At the r2SCAN+SOC level, neutral antisite Sc on the Zn sublattice in Sc2HfZn6 (P6/mmm) (relative to the pure elements, supercell of 27 atoms) shows a formation energy of 1.37 eV.
At the MACE-MPA-0 (machine-learned potential) level, a neutral Ga monovacancy in VNi2Ga (P63/mmc) (relative to the pure elements, supercell of 32 atoms) shows a formation energy of 2.34 eV.
According to r2SCAN, a neutral Rh vacancy (site 4 of 4) in Ti2IrRh9 (P4/mmm) (48-atom cell, from the pure elements) has a formation energy of 2.42 eV.
According to r2SCAN, a neutral B vacancy in Y2Pd6B (P4/mmm) (36-atom cell, from the pure elements) has a formation energy of -0.92 eV.